Simulation summary

At the DD-PBE0 on HSE06 geometries level, Y on Al's site next to Zn on Al's site in wurtzite AlN (P63mc) (charge 0, spin 1/2, about Cs symmetry, nucleus: Zn with 4 N at 1.97 to 2.07 Å, part of the defect, 2.07 Å from the atom with the most spin) (remark: the isotropic part lacks core polarization) shows an isotropic ⁶⁷Zn hyperfine coupling a of -34.9 MHz and an axial ⁶⁷Zn hyperfine coupling b (A∥ = a + 2b) of 4.98 MHz.